Relaxed structures from a DFT study of an extra Ar atom in amorphous MoN

They can include metastable forms, forms that only their symmetry keeps from distorting, and reference structures, such as a clean host or a free molecule. Many lattices were held, and may come from another functional. Learned potentials proposed many of the starting structures, and made any amorphous part.

A cell of the glass after its guest was taken out (56 Mo and 56 N atoms), relaxed in r2SCAN:
112
Lattice="10.7448 -0.1602 0.0032 -0.1584 11.0033 0.1257 0.0035 0.1262 10.7966" pbc="T T T"
N 4.238 9.218 0.134
N 2.032 3.919 0.184
Mo 6.081 5.643 0.401
N 1.456 10.666 0.63
N 2.027 7.967 0.717
Mo 0.217 8.888 0.712
N 7.65 2.022 0.765
N 10.178 2.541 0.833
N 8.031 5.472 0.937
Mo 8.468 9.92 0.876
N 3.972 0.789 0.957
N 5.711 3.746 1.021
Mo 0.116 0.869 1.241
N 4.202 5.924 1.194
Mo 3.718 3.796 1.344
Mo 5.97 9.324 1.393
Mo 5.689 1.828 1.559
Mo 3.033 9.732 1.716
Mo 0.782 3.778 1.841
N 6.234 7.429 1.821
N 9.277 8.387 1.911
N 0.948 5.751 1.995
Mo 2.683 6.681 2.205
N 9.058 0.091 2.307
Mo 2.641 1.314 2.406
Mo 8.809 2.332 2.441
Mo 10.331 6.863 2.702
Mo 8.049 4.959 2.833
N 0.932 0.309 3.039
N 4.087 2.566 3.127
Mo 5.388 6.117 3.133
N 6.88 1.695 3.225
Mo 7.686 7.744 3.248
N 2.977 8.398 3.18
Mo 10.198 9.59 3.454
Mo 7.121 10.666 3.529
N 3.364 10.795 3.626
N 1.006 3.964 3.911
Mo 2.956 4.038 3.921
N 6.392 4.548 3.874
Mo 0.366 2.073 3.971
Mo 5.139 0.976 4.143
N 3.387 5.995 4.072
Mo 4.632 9.317 4.164
Mo 9.969 4.517 4.513
N 9.292 2.37 4.562
N 0.213 6.427 4.558
N 6.097 7.454 4.556
N 8.411 9.148 4.572
Mo 7.417 3.026 4.814
Mo 1.88 7.586 4.763
Mo 1.848 0.24 4.912
N 0.945 9.363 5.051
N 6.169 10.488 5.322
Mo 7.098 5.82 5.417
Mo 10.055 7.861 5.446
N 5.698 2.317 5.61
N 3.505 0.922 5.841
N 3.717 8.335 5.782
N 3.289 3.588 5.908
N 0.947 1.848 5.973
Mo 3.479 5.601 6.051
N 8.736 6.374 6.106
Mo 9.657 1.157 6.389
N 5.372 5.576 6.399
N 10.496 4.336 6.57
Mo 7.71 9.673 6.629
Mo 4.217 10.216 6.583
N 8.102 2.556 6.73
Mo 5.541 7.739 6.677
Mo 6.771 0.962 6.824
N 0.914 7.452 6.81
Mo 1.56 3.6 6.96
Mo 4.473 2.306 7.093
Mo 0.659 9.568 7.174
N 9.415 8.692 7.277
Mo 2.275 0.798 7.577
N 5.894 9.73 7.636
Mo 2.824 7.476 7.731
N 8.454 0.196 7.807
N 0.193 0.392 7.781
N 2.7 9.655 7.801
Mo 0.675 5.774 7.923
Mo 8.153 7.157 7.867
Mo 9.327 3.498 8.038
N 4.572 3.858 8.361
Mo 5.336 5.738 8.424
N 5.951 1.476 8.668
N 1.76 2.618 8.689
N 4.704 7.684 8.685
Mo 10.681 1.644 9.125
N 7.655 3.543 9.139
Mo 2.84 4.561 9.145
Mo 9.473 9.909 9.133
Mo 6.503 8.619 9.21
N 3.402 0.649 9.279
N 10.026 5.111 9.424
N 2.112 6.472 9.41
N 6.931 6.49 9.428
N 0.505 9.294 9.399
Mo 7.833 1.525 9.655
Mo 5.799 3.312 9.843
N 8.439 8.361 9.81
Mo 2.379 9.889 9.865
Mo 5.19 0.37 10.23
N 9.547 0.489 10.361
Mo 3.682 7.321 10.369
Mo 9.111 6.615 10.469
N 6.774 10.336 10.477
Mo 2.551 1.99 10.595
Mo 8.816 3.853 10.807
Mo 0.673 6.142 10.85

A cell of the glass after its guest was taken out (56 Mo and 56 N atoms), relaxed in r2SCAN:
112
Lattice="10.7448 -0.1602 0.0032 -0.1584 11.0033 0.1257 0.0035 0.1262 10.7966" pbc="T T T"
Mo 8.986 3.847 0.109
N 2.071 0.422 0.293
Mo 6.032 5.711 0.495
N 2.038 8.041 0.625
Mo 8.419 9.793 0.819
N 7.743 2.091 0.931
N 10.253 2.601 0.917
N 5.843 3.784 0.911
Mo 0.263 8.855 0.904
N 8.053 5.495 0.972
N 4.121 5.921 1.125
N 4.616 0.26 1.177
Mo 3.804 3.83 1.18
Mo 10.724 0.686 1.363
Mo 5.837 9.511 1.396
Mo 5.799 1.848 1.648
Mo 0.924 3.793 1.838
N 6.095 7.502 1.786
Mo 3.153 9.678 1.8
N 1.056 5.764 2.004
N 9.262 8.339 1.973
Mo 2.756 1.213 2.131
Mo 2.727 6.773 2.204
N 9.074 0.017 2.348
Mo 8.921 2.387 2.557
Mo 10.324 6.769 2.703
N 1.045 0.268 2.937
N 4.188 2.547 2.878
Mo 8 5.033 2.883
Mo 5.331 6.193 3.235
Mo 7.641 7.812 3.183
N 3.049 8.374 3.284
Mo 7.1 10.874 3.337
N 6.928 1.91 3.352
Mo 10.24 9.556 3.417
N 3.452 10.906 3.65
Mo 3.083 3.834 3.922
N 1.134 3.889 3.897
Mo 0.474 2.016 3.95
N 6.394 4.639 3.967
N 3.272 5.907 4.082
Mo 5.175 1.083 4.288
Mo 4.676 9.405 4.313
Mo 10.03 4.49 4.443
N 0.284 6.374 4.518
N 6.114 7.61 4.519
N 9.384 2.454 4.612
N 8.546 8.97 4.608
Mo 1.98 0.202 4.8
N 0.961 9.379 4.83
Mo 7.445 3.131 4.925
Mo 1.9 7.563 4.861
N 6.336 10.547 5.131
Mo 7.275 5.951 5.395
Mo 9.612 7.391 5.389
N 5.675 2.469 5.791
N 3.554 0.839 5.943
N 3.718 8.386 5.864
N 0.929 1.817 5.965
N 3.049 3.519 5.979
Mo 3.608 5.414 6.017
Mo 9.648 1.188 6.322
N 5.409 5.904 6.276
N 10.625 4.287 6.475
Mo 7.724 9.643 6.497
Mo 5.613 7.937 6.631
Mo 6.681 0.969 6.797
N 8.131 2.533 6.772
N 0.814 7.416 6.832
Mo 0.497 9.441 6.776
Mo 3.992 10.141 6.89
Mo 1.454 3.46 7.223
N 9.374 8.592 7.175
Mo 4.271 2.316 7.284
Mo 2.027 0.667 7.447
N 7.494 5.3 7.378
Mo 2.772 7.281 7.506
N 0.064 0.175 7.637
N 8.398 0.211 7.59
N 5.88 9.983 7.605
Mo 8.97 4.135 7.728
Mo 0.459 5.776 7.929
Mo 8.124 7.159 7.913
N 2.303 9.525 7.876
N 4.694 4.112 8.079
Mo 5.529 5.878 8.331
N 4.643 7.753 8.573
N 3.649 0.784 8.692
N 6.027 1.733 8.663
N 1.296 2.268 8.779
Mo 2.99 4.783 9.04
Mo 9.193 9.998 8.99
Mo 6.466 8.68 9.171
N 8.451 3.058 9.272
N 2.005 6.586 9.306
N 10.038 5.178 9.532
N 6.928 6.586 9.59
Mo 0.577 0.736 9.733
N 0.281 9.574 9.723
Mo 5.366 3.274 9.792
N 8.432 8.425 9.822
Mo 5.13 0.318 10.023
Mo 7.581 1.396 10.024
Mo 2.275 9.865 9.954
Mo 2.93 2.251 10.139
N 9.392 0.466 10.343
Mo 3.642 7.333 10.3
N 6.77 10.354 10.378
Mo 9.166 6.71 10.574
N 2.118 4.113 10.836
N 4.171 9.352 10.796
Mo 0.722 6.139 10.861

A cell of the glass with one added Ar atom (1 Ar, 56 Mo and 56 N atoms), relaxed in r2SCAN:
113
Lattice="10.7448 -0.1602 0.0032 -0.1584 11.0033 0.1257 0.0035 0.1262 10.7966" pbc="T T T"
Mo -0.013 8.688 0.461
N 1.987 0.129 0.606
Mo 5.783 5.599 0.552
N 7.723 2.072 0.795
N 5.59 3.626 0.789
Mo 7.909 7.18 0.77
N 1.903 8.369 0.813
N 10.207 2.549 0.851
N 7.794 5.096 0.87
Mo 8.552 10.04 0.956
N 4.848 0.126 1.058
Mo 3.583 3.604 1.085
Mo 0.195 0.855 1.239
N 3.906 5.769 1.251
Mo 5.946 9.432 1.408
Mo 5.791 1.79 1.565
Mo 0.829 3.807 1.829
N 6.037 7.413 1.841
Mo 3.204 9.741 1.78
N 0.923 5.816 1.926
N 9.248 8.409 2.007
Mo 2.739 1.322 2.244
Mo 2.561 6.896 2.151
N 9.122 0.146 2.444
Mo 8.919 2.355 2.456
Mo 10.234 6.807 2.709
Mo 8.104 5.063 2.8
N 4.284 2.58 2.897
N 1.038 0.204 3.01
N 6.965 1.764 3.235
Mo 5.102 6.14 3.245
N 2.925 8.48 3.308
Mo 7.531 7.835 3.357
Mo 10.2 9.637 3.47
Mo 7.171 10.739 3.598
N 3.457 10.956 3.622
N 6.322 4.544 3.717
Mo 0.538 2 3.893
N 1.264 3.896 3.898
Mo 3.21 3.956 3.889
N 3.155 5.989 4.02
Mo 5.222 1.043 4.158
Mo 10.117 4.335 4.346
Mo 4.589 9.37 4.27
N 9.406 2.285 4.493
N 0.109 6.393 4.545
N 5.817 7.679 4.531
N 8.434 9.239 4.595
Mo 7.511 3.117 4.764
Mo 1.795 7.527 4.798
Mo 1.978 0.165 4.883
N 8.421 5.043 5.02
N 0.856 9.346 5.071
Mo 6.756 5.927 5.152
Mo 9.995 7.876 5.409
N 6.151 10.523 5.373
N 5.78 2.417 5.573
N 3.541 0.957 5.862
N 0.993 1.751 5.905
N 3.444 3.616 5.853
N 3.659 8.439 5.901
Mo 3.685 5.612 5.973
Mo 9.696 1.135 6.304
N 10.571 4.25 6.466
Mo 7.724 9.641 6.648
Mo 6.84 1.002 6.71
N 8.191 2.554 6.654
N 5.556 5.772 6.734
N 0.875 7.439 6.734
Mo 5.409 7.853 6.725
Mo 4.203 10.298 6.738
Mo 1.655 3.563 6.781
Mo 4.548 2.291 7.075
Mo 0.642 9.526 7.194
N 9.385 8.589 7.25
Mo 2.29 0.785 7.603
Ar 8.127 5.965 7.599
N 8.465 0.239 7.711
Mo 0.725 5.724 7.743
Mo 2.798 7.473 7.656
N 5.934 9.691 7.673
N 0.213 0.367 7.764
N 2.656 9.674 7.942
Mo 9.378 3.444 8.034
N 4.54 3.858 8.312
N 1.754 2.671 8.521
N 6.034 1.448 8.583
Mo 5.153 5.809 8.698
N 4.566 7.743 8.749
Mo 9.388 9.932 8.974
Mo 10.667 1.613 9.098
N 7.678 3.5 9.116
Mo 2.779 4.624 9.052
N 3.386 0.709 9.335
N 10.116 5.09 9.274
N 1.997 6.533 9.348
Mo 9.769 7.181 9.316
N 0.42 8.967 9.265
Mo 6.559 8.774 9.355
Mo 7.881 1.515 9.683
Mo 5.793 3.248 9.7
Mo 5.157 0.046 9.885
N 6.671 6.815 9.883
Mo 2.284 9.867 9.986
N 8.498 8.554 10.117
N 9.608 0.467 10.343
Mo 2.257 2.067 10.45
Mo 3.456 7.292 10.464
N 6.918 10.459 10.547
Mo 8.926 3.843 10.715
N 1.853 4.13 10.84
Mo 0.602 6.06 10.754
N 4.161 9.22 10.856

A cell of the glass after its guest was taken out (56 Mo and 56 N atoms), relaxed in r2SCAN:
112
Lattice="10.7448 -0.1602 0.0032 -0.1584 11.0033 0.1257 0.0035 0.1262 10.7966" pbc="T T T"
Mo -0.071 8.698 0.409
Mo 5.816 5.591 0.521
N 1.982 0.123 0.603
N 7.714 2.073 0.774
N 10.212 2.541 0.802
N 5.59 3.63 0.801
Mo 7.931 7.186 0.786
N 7.812 5.1 0.899
N 1.845 8.35 0.851
Mo 8.52 10.076 0.997
N 4.824 0.11 1.059
Mo 3.574 3.602 1.068
Mo 0.187 0.844 1.223
N 3.943 5.766 1.249
Mo 5.927 9.422 1.402
Mo 5.777 1.78 1.562
Mo 0.806 3.839 1.784
N 0.894 5.849 1.845
N 6.051 7.401 1.833
Mo 3.182 9.72 1.794
N 9.254 8.44 2.044
Mo 2.574 6.869 2.15
Mo 2.743 1.312 2.247
Mo 8.936 2.35 2.43
N 9.123 0.162 2.482
Mo 10.242 6.822 2.698
Mo 8.134 5.107 2.821
N 4.279 2.583 2.891
N 1.035 0.209 3.004
N 6.963 1.784 3.226
Mo 5.141 6.13 3.258
N 2.955 8.451 3.321
Mo 7.526 7.86 3.369
Mo 10.199 9.641 3.505
Mo 7.177 10.757 3.632
N 3.465 10.943 3.637
N 6.388 4.572 3.748
N 1.261 3.911 3.848
Mo 0.557 2.011 3.888
Mo 3.212 3.956 3.884
N 3.201 5.989 4.035
Mo 5.226 1.056 4.169
Mo 10.12 4.345 4.348
Mo 4.619 9.367 4.286
N 9.422 2.301 4.474
N 0.166 6.389 4.519
N 5.837 7.662 4.551
N 8.447 9.22 4.643
Mo 7.535 3.119 4.75
Mo 1.846 7.504 4.818
Mo 1.974 0.158 4.885
N 0.878 9.319 5.06
N 8.488 5.099 5.153
Mo 6.823 5.94 5.213
Mo 10.007 7.832 5.417
N 6.152 10.528 5.399
N 5.779 2.441 5.572
N 3.446 3.621 5.85
N 3.545 0.934 5.884
N 1.001 1.763 5.903
N 3.718 8.433 5.942
Mo 3.809 5.594 5.971
Mo 9.702 1.121 6.279
N 10.589 4.244 6.456
N 8.19 2.545 6.627
Mo 6.808 1.006 6.687
N 0.919 7.438 6.74
Mo 7.767 9.574 6.699
Mo 1.664 3.584 6.792
N 5.744 5.782 6.822
Mo 5.491 7.863 6.763
Mo 4.182 10.274 6.789
Mo 4.543 2.297 7.084
Mo 0.574 9.526 7.183
N 9.34 8.382 7.297
Mo 2.278 0.789 7.59
Mo 2.834 7.394 7.631
N 8.422 0.259 7.684
Mo 0.655 5.745 7.747
N 5.945 9.708 7.692
N 0.198 0.386 7.783
N 2.579 9.653 7.934
Mo 9.322 3.498 8.005
N 4.532 3.889 8.304
N 1.748 2.669 8.517
N 5.997 1.436 8.575
Mo 5.197 5.821 8.717
N 4.577 7.736 8.776
Mo 9.364 9.953 8.919
Mo 2.76 4.642 9.046
Mo 10.641 1.665 9.095
N 7.626 3.508 9.087
N 9.966 5.153 9.193
Mo 9.587 7.222 9.208
N 0.378 8.971 9.239
N 3.36 0.672 9.334
N 1.968 6.543 9.346
Mo 6.616 8.763 9.349
Mo 7.861 1.519 9.646
Mo 5.755 3.233 9.706
N 6.835 6.767 9.79
Mo 2.239 9.851 9.991
Mo 4.983 11.014 10.006
N 8.541 8.622 10.195
N 9.584 0.452 10.309
Mo 2.256 2.058 10.451
Mo 3.433 7.293 10.485
N 6.898 10.472 10.565
Mo 8.886 3.821 10.694
Mo 0.502 6.087 10.672
N 1.841 4.133 10.816
N 4.123 9.207 10.872

A cell of the glass after its guest was taken out (56 Mo and 56 N atoms), relaxed in r2SCAN:
112
Lattice="10.7448 -0.1602 0.0032 -0.1584 11.0033 0.1257 0.0035 0.1262 10.7966" pbc="T T T"
N 1.777 3.959 0.061
N 4.192 9.059 0.122
Mo -0.063 8.567 0.315
Mo 5.777 5.578 0.433
N 1.958 0.072 0.587
N 5.508 3.603 0.653
N 1.916 8.346 0.719
N 7.649 2.02 0.822
N 10.162 2.497 0.863
Mo 8.576 9.966 0.902
N 4.787 0.166 1.042
N 7.625 4.937 0.959
Mo 3.547 3.704 1.085
Mo 0.195 0.847 1.232
N 4.089 6.006 1.294
Mo 5.928 9.498 1.485
Mo 5.715 1.829 1.569
Mo 0.718 3.804 1.838
N 0.977 5.799 1.795
N 6.239 7.542 1.819
Mo 3.159 9.645 1.759
N 9.367 8.431 1.993
Mo 2.749 1.248 2.256
N 9.102 0.12 2.381
Mo 8.863 2.3 2.491
Mo 2.654 6.309 2.61
Mo 10.325 6.794 2.681
Mo 8.245 5.194 2.811
N 4.165 2.628 2.936
N 1.005 0.213 3.013
N 6.899 1.797 3.217
Mo 5.47 6.232 3.192
N 3.177 8.211 3.187
Mo 7.701 7.85 3.26
Mo 10.193 9.579 3.493
Mo 7.147 10.76 3.505
N 3.435 10.794 3.615
Mo 3.038 3.963 3.84
N 6.525 4.729 3.842
Mo 0.42 1.98 3.865
N 1.092 3.858 3.889
Mo 5.149 1.047 4.133
Mo 4.644 9.311 4.258
N 3.714 5.877 4.373
Mo 10.075 4.476 4.482
N 0.333 6.366 4.525
N 9.355 2.387 4.559
N 6.163 7.546 4.625
N 8.412 9.269 4.565
Mo 7.47 3.188 4.751
Mo 1.996 7.553 4.818
Mo 1.963 0.152 4.874
N 0.98 9.279 4.889
N 6.148 10.591 5.309
Mo 7.465 6.033 5.415
Mo 10.071 7.784 5.389
N 5.673 2.502 5.504
N 0.972 1.727 5.845
N 3.565 0.837 5.908
N 3.011 3.503 5.859
N 3.77 8.31 5.93
Mo 3.841 5.257 6.283
Mo 9.685 1.312 6.389
N 10.373 4.401 6.573
N 5.804 5.692 6.593
Mo 5.586 7.768 6.643
Mo 7.675 9.776 6.588
Mo 6.8 1.127 6.669
N 8.084 2.716 6.671
N 8.654 6.586 6.731
N 0.901 7.461 6.812
Mo 4.185 10.156 6.772
Mo 1.273 3.444 6.894
Mo 4.434 2.365 7.003
Mo 0.702 9.615 7.037
N 9.466 8.96 7.081
Mo 2.273 0.754 7.645
Mo 2.901 7.255 7.627
N 8.396 0.35 7.706
N 5.961 9.613 7.658
N 0.182 0.424 7.773
N 2.616 9.615 7.902
Mo 0.498 5.796 7.999
Mo 9.167 3.595 8.101
N 4.365 4.071 8.121
Mo 9.536 7.389 8.394
N 5.865 1.422 8.494
N 1.758 2.633 8.579
Mo 5.245 5.847 8.595
N 4.611 7.748 8.791
Mo 9.296 10.039 8.99
Mo 10.6 1.7 9.127
Mo 2.7 4.667 9.104
N 0.332 9.058 9.139
N 7.456 3.456 9.226
Mo 6.622 8.646 9.312
N 3.358 0.639 9.356
N 9.589 5.26 9.372
N 1.892 6.566 9.393
Mo 5.483 3.151 9.546
Mo 7.758 1.461 9.695
N 6.835 6.602 9.668
Mo 2.273 9.809 9.936
Mo 4.993 11.006 10.007
N 8.63 8.448 10.12
N 9.574 0.494 10.346
Mo 3.425 7.327 10.385
Mo 2.283 2.043 10.489
N 6.907 10.337 10.521
Mo 0.341 6.013 10.697
Mo 8.764 3.729 10.807
Mo 8.629 6.535 10.777

A cell of the glass after its guest was taken out (56 Mo and 56 N atoms), relaxed in r2SCAN:
112
Lattice="10.7448 -0.1602 0.0032 -0.1584 11.0033 0.1257 0.0035 0.1262 10.7966" pbc="T T T"
Mo 8.838 3.71 0.049
N 1.957 3.973 0.085
Mo 6.004 5.676 0.43
Mo -0.07 8.602 0.437
N 1.997 0.113 0.613
N 7.717 2.066 0.842
N 1.936 8.287 0.762
N 10.205 2.53 0.932
Mo 8.559 9.981 0.914
N 5.721 3.767 0.977
N 7.966 5.443 0.987
N 4.729 0.211 1.194
Mo 0.2 0.846 1.239
Mo 3.714 3.708 1.187
N 4.137 5.923 1.232
Mo 5.916 9.553 1.483
Mo 5.797 1.839 1.617
N 6.131 7.579 1.847
Mo 3.17 9.723 1.776
Mo 0.91 3.732 1.857
N 0.937 5.744 1.942
Mo 2.61 6.839 2.118
N 9.226 8.419 2.056
Mo 2.759 1.31 2.274
N 9.132 0.119 2.41
Mo 8.92 2.356 2.527
Mo 10.246 6.789 2.682
Mo 7.926 5.033 2.92
N 1.034 0.21 3.006
N 4.257 2.567 2.98
Mo 5.265 6.264 3.145
N 6.954 1.787 3.311
Mo 7.611 7.815 3.283
N 2.941 8.452 3.263
Mo 10.214 9.601 3.456
Mo 7.199 10.753 3.589
N 3.45 10.902 3.673
N 1.284 3.874 3.939
Mo 3.195 4.003 3.916
N 6.22 4.648 3.919
Mo 0.551 1.974 3.952
N 3.228 5.984 3.959
Mo 5.213 1.018 4.206
Mo 10.146 4.308 4.345
Mo 4.558 9.264 4.383
N 9.39 2.26 4.537
N 0.082 6.379 4.525
N 5.944 7.719 4.556
N 8.426 9.208 4.615
Mo 1.709 7.619 4.707
Mo 2.014 0.095 4.873
Mo 7.455 3.147 4.864
N 8.462 4.945 5.061
N 0.725 9.396 5.178
Mo 6.971 6.088 5.393
Mo 9.94 7.821 5.409
N 6.17 10.52 5.376
N 5.751 2.382 5.645
N 3.538 0.954 5.864
N 1 1.728 5.938
N 3.391 3.655 5.899
N 3.535 8.07 5.892
Mo 3.399 5.737 5.96
Mo 9.632 1.17 6.336
N 5.274 5.802 6.435
N 10.549 4.246 6.492
Mo 7.73 9.637 6.646
N 8.143 2.581 6.729
N 0.883 7.351 6.741
Mo 4.235 10.286 6.705
Mo 6.764 0.966 6.817
Mo 5.554 7.912 6.804
Mo 1.628 3.599 6.864
Mo 4.479 2.326 7.12
N 9.342 8.509 7.31
Mo 0.645 9.334 7.408
Mo 2.229 0.777 7.547
N 8.436 0.25 7.731
N 0.173 0.306 7.727
Mo 7.947 7.09 7.703
Mo 2.747 7.706 7.833
N 5.951 9.865 7.763
Mo 0.626 5.731 7.864
N 2.749 9.737 7.944
Mo 9.37 3.488 8.044
N 4.573 3.902 8.347
Mo 5.295 5.775 8.453
N 1.745 2.628 8.579
N 6.002 1.552 8.671
N 4.714 7.737 8.737
Mo 9.32 9.933 9.012
Mo 10.668 1.581 9.066
Mo 2.802 4.624 9.079
N 7.697 3.539 9.173
N 3.394 0.687 9.274
N 9.931 5.121 9.336
Mo 6.592 8.688 9.334
N 1.993 6.513 9.398
N 6.943 6.566 9.433
N 0.464 9.099 9.386
Mo 7.846 1.524 9.73
Mo 5.817 3.34 9.822
Mo 5.169 0.253 10.045
Mo 2.325 9.889 9.974
N 8.594 8.496 10.195
N 9.604 0.473 10.343
Mo 8.96 6.56 10.428
Mo 3.57 7.346 10.369
Mo 2.395 2.067 10.496
N 6.859 10.409 10.539
Mo 0.578 6.018 10.796
N 4.216 9.292 10.868

A cell of the glass with one added Ar atom (1 Ar, 56 Mo and 56 N atoms), relaxed in r2SCAN:
113
Lattice="10.7448 -0.1602 0.0032 -0.1584 11.0033 0.1257 0.0035 0.1262 10.7966" pbc="T T T"
Mo 8.838 3.551 0.062
N 1.838 3.988 0.053
Mo 5.933 5.787 0.428
Mo -0.041 8.654 0.375
N 2.055 0.182 0.645
N 10.303 2.381 0.688
N 5.602 3.737 0.714
N 1.937 8.329 0.718
N 7.698 1.999 0.811
Mo 8.536 9.971 0.797
N 7.755 5.031 0.946
Mo 3.622 3.736 1.086
N 4.706 0.225 1.21
Mo 0.173 0.692 1.185
N 4.072 6.035 1.179
N 6.535 7.642 1.236
Mo 5.774 1.874 1.542
Mo 5.932 9.643 1.569
Mo 3.34 9.43 1.7
Mo 0.805 3.677 1.817
N 0.883 5.703 1.899
N 9.349 8.463 2.04
Mo 2.851 1.101 2.321
N 9.139 0.056 2.352
Mo 8.965 2.183 2.431
Mo 2.656 6.083 2.591
Mo 5.123 7.332 2.644
Mo 10.269 6.762 2.704
N 4.18 2.579 2.844
Mo 8.311 5.312 2.841
N 1.055 0.192 2.995
Mo 7.621 7.867 3.122
N 6.98 1.718 3.19
N 3.173 8.058 3.193
Mo 10.27 9.588 3.449
Mo 7.173 10.706 3.53
Ar 5.636 4.681 3.557
N 3.418 10.709 3.652
Mo 2.996 3.888 3.788
Mo 0.502 1.926 3.945
N 1.1 3.82 3.895
Mo 5.168 1.081 4.076
Mo 10.026 4.272 4.406
Mo 4.647 9.325 4.352
N 3.306 5.804 4.454
N 5.98 7.667 4.506
N 8.474 9.263 4.516
N 9.438 2.134 4.562
N 0.145 6.307 4.569
Mo 7.645 2.861 4.781
Mo 1.855 7.509 4.824
Mo 1.948 0.155 4.913
N 7.977 4.771 4.851
N 0.932 9.335 5.013
N 6.094 10.582 5.305
Mo 10.062 7.803 5.436
N 5.732 2.463 5.486
Mo 7.472 6.503 5.519
N 3.098 3.433 5.826
N 3.58 0.827 5.908
N 3.617 8.331 5.946
N 0.978 1.796 5.974
Mo 3.888 5.206 6.223
Mo 9.69 1.12 6.484
N 10.386 4.283 6.537
Mo 7.661 9.766 6.545
N 5.839 5.687 6.556
Mo 6.784 1.037 6.742
N 8.147 2.545 6.729
Mo 5.467 7.768 6.697
N 8.915 6.441 6.815
N 0.839 7.537 6.797
Mo 4.151 10.166 6.837
Mo 1.422 3.666 6.891
Mo 4.494 2.341 6.974
N 9.429 8.953 7.038
Mo 0.7 9.612 7.179
Mo 2.661 6.984 7.422
Mo 2.245 0.825 7.588
N 5.886 9.569 7.687
N 8.349 0.223 7.826
N 0.205 0.448 7.859
Mo -0.083 5.984 7.864
N 2.628 9.744 7.963
Mo 9.223 3.519 8.106
N 4.372 3.998 8.145
Mo 8.263 7.713 8.291
N 5.895 1.553 8.545
Mo 5.199 5.831 8.538
N 1.723 2.673 8.569
N 4.253 7.613 8.587
Mo 9.438 9.843 8.9
Mo 2.627 4.634 9.003
Mo 10.623 1.748 9.238
N 3.395 0.717 9.274
N 7.518 3.486 9.251
N 1.796 6.494 9.267
N 0.542 9.142 9.272
N 9.766 5.1 9.522
N 6.9 6.598 9.483
Mo 5.881 8.411 9.453
Mo 5.569 3.293 9.612
Mo 7.726 1.459 9.678
Mo 2.252 9.967 10.005
Mo 5.142 0.343 10.053
N 9.507 0.409 10.229
N 8.756 8.456 10.252
Mo 3.327 7.362 10.443
Mo 2.407 2.12 10.515
N 6.737 10.273 10.451
N 4.18 9.286 10.599
Mo 8.845 6.505 10.709
Mo 0.494 6.019 10.793

A cell of the glass after its guest was taken out (56 Mo and 56 N atoms), relaxed in r2SCAN:
112
Lattice="10.7448 -0.1602 0.0032 -0.1584 11.0033 0.1257 0.0035 0.1262 10.7966" pbc="T T T"
N 1.864 3.994 0.063
Mo -0.062 8.676 0.411
Mo 5.879 5.755 0.495
N 10.32 2.358 0.649
N 2.128 0.191 0.694
N 5.604 3.725 0.704
N 1.925 8.361 0.746
N 7.707 1.997 0.781
Mo 8.488 9.958 0.815
N 7.748 5.004 0.899
Mo 0.206 0.66 1.141
Mo 3.639 3.842 1.118
N 4.765 0.262 1.232
N 4.023 6.078 1.218
N 6.461 7.546 1.446
Mo 5.806 1.914 1.564
Mo 5.894 9.54 1.604
Mo 3.292 9.524 1.733
Mo 0.81 3.641 1.812
N 0.785 5.65 1.888
N 9.306 8.458 2.042
N 9.145 0.06 2.341
Mo 2.897 1.196 2.361
Mo 9.01 2.187 2.377
Mo 2.531 6.195 2.542
Mo 10.265 6.784 2.71
Mo 8.08 5.366 2.806
N 4.254 2.694 2.916
Mo 5.11 7.149 2.892
N 1.083 0.221 2.984
N 7.006 1.643 3.166
Mo 7.636 7.846 3.21
N 3.192 8.104 3.175
Mo 10.312 9.584 3.411
Mo 7.198 10.669 3.537
N 3.426 10.741 3.683
Mo 3.006 3.971 3.776
Mo 0.504 1.93 3.944
N 1.071 3.833 3.896
Mo 5.176 1.104 4.058
N 3.753 5.802 4.216
Mo 4.682 9.315 4.334
Mo 9.977 4.325 4.354
N 9.424 2.151 4.492
N 8.544 9.293 4.531
N 0.143 6.315 4.558
N 6.039 7.703 4.648
Mo 7.6 2.832 4.72
N 7.795 4.729 4.749
Mo 1.882 7.531 4.792
Mo 1.958 0.163 4.918
N 0.932 9.326 5.007
N 6.091 10.61 5.31
Mo 10.058 7.805 5.426
N 5.74 2.482 5.469
Mo 7.452 6.425 5.554
N 3.087 3.439 5.748
N 3.621 8.325 5.944
N 3.584 0.821 5.962
N 0.969 1.812 5.97
Mo 3.987 5.19 6.106
Mo 9.694 1.151 6.445
N 10.404 4.273 6.503
Mo 7.679 9.779 6.545
N 5.873 5.638 6.62
Mo 6.784 1.048 6.739
N 8.15 2.549 6.677
N 8.912 6.425 6.813
N 0.847 7.532 6.778
Mo 5.457 7.736 6.752
Mo 4.137 10.14 6.843
Mo 4.49 2.413 6.927
Mo 1.472 3.696 6.877
N 9.424 8.909 7.07
Mo 0.69 9.599 7.185
Mo 2.666 6.938 7.359
Mo 2.224 0.832 7.618
N 5.885 9.593 7.681
N 8.376 0.214 7.795
N 0.188 0.445 7.842
Mo -0.044 5.97 7.837
N 2.608 9.744 7.97
Mo 9.24 3.507 8.07
N 4.37 3.963 8.189
Mo 8.226 7.701 8.306
N 5.892 1.531 8.54
N 1.712 2.698 8.577
Mo 5.158 5.821 8.565
N 4.194 7.603 8.585
Mo 9.432 9.824 8.936
Mo 2.628 4.633 9.012
Mo 10.635 1.723 9.227
N 7.536 3.475 9.197
N 1.793 6.492 9.237
N 3.413 0.708 9.277
N 0.524 9.128 9.268
Mo 5.826 8.434 9.43
N 9.76 5.091 9.477
Mo 7.745 1.453 9.649
Mo 5.608 3.294 9.613
N 6.829 6.646 9.554
Mo 2.227 9.981 10.012
Mo 5.162 0.34 10.075
N 9.494 0.389 10.235
N 8.748 8.431 10.278
Mo 3.284 7.365 10.447
Mo 2.422 2.125 10.527
N 6.715 10.213 10.482
Mo 8.856 6.483 10.693
N 4.183 9.283 10.683
Mo 8.854 3.666 10.811
Mo 0.477 5.998 10.769
